C8H6Br4 (P-1) was studied in r2SCAN+rVV10, where its me* at 13° from [10−1] equals 2.4 mₑ, its me* at 26° from [111] equals 4.3 mₑ and its electron effective mass m* along a direction tilted 22° from the reciprocal axis b* equals 5.5 mₑ.
Hf2ZnAl (Amm2) was studied in DFT (r2SCAN), where its avg. Bader charge (Hf) equals 0.95 e, its avg. Bader charge (Zn) equals -1.50 e and its avg. Bader charge (Al) equals -0.40 e.
SrAgGe2 (Pnma) was studied in DFT (r2SCAN), where its Sr 4d projected DOS at the Fermi level (states/eV per Sr atom) equals 0.27, its Ag 4d projected DOS at the Fermi level (states/eV per Ag atom) equals 0.066, its Ge 4s projected DOS at the Fermi level (states/eV per Ge atom) equals 0.017 and its Ge 4p projected DOS at the Fermi level (states/eV per Ge atom) equals 0.30.
Within DFT (r2SCAN), SrCa5Zn4 (P4/mmm) is found to have a G of 18.2 GPa, an elastic modulus of 44.8 GPa, a Poisson ratio of 0.23, a crystallographic density Dx of 3.16 g/cm3, a K of 28.0 GPa and a universal anisotropy index A^U of 0.11.
Within r2SCAN+rVV10, Fr2RbAmCl6 (Fm-3m) is found to have a DOS-weighted average of E − E_VBM over occupied Cl 3p states of -2.60 eV.
Within DFT (r2SCAN), Zr2TiV (Fm-3m) is found to have a saturation magnetisation μ_0M_s of 0.048 T and an electron spin polarisation at εF of -39 %.
Within DFT (r2SCAN), Sr5Zn6 (Cmmm) is found to have an energy width ΔE of the hyperbolic window of 0.00 eV and a mean imaginary part of the interband dielectric function from 800 to 2500 nm of 31.
BaEu2Mn2O7 (Cmcm) was studied in r2SCAN+U, where its local magnetic moment on Eu equals 6.19 μ_B and its local magnetic moment on Mn equals 3.27 μ_B.
Ba2Au2Bi3 (C2/m) was studied in r2SCAN+rVV10, where its absorption cross section per particle volume (C_abs/V) for a small sphere immersed in water, 400 to 700 nm equals 16 μm²/μm³ and its absorption cross section per particle volume (C_abs/V) for a small sphere immersed in water, 700 to 1350 nm equals 5.0 μm²/μm³.
InUBr6 (R-3) was studied in r2SCAN+U, where its minimum uranium–bromine bond distance d_min equals 2.70 Å and its minimum indium–bromine bond distance d_min equals 3.23 Å.
K2ReOCl5 (Pnma) was studied in r2SCAN+rVV10 shifted to the HSE06 gap, where its calculated absorption onset energy minus bandgap equals 0.03 eV, its direct absorption onset at α = 10 μm⁻¹ equals 4.37 eV, its direct absorption coefficient at 589 nm equals 0.00 per μm and its ideal solar cell efficiency for a 0.5 μm thick absorber with direct absorption only equals 11.0 %.
Nb2Cr3B4 (P21/c) was studied in DFT (r2SCAN), where its reflectance at 450 nm equals 48 %, its reflectance at 550 nm equals 50 %, its reflectance at 633 nm equals 52 % and its reflectance at 650 nm equals 53 %.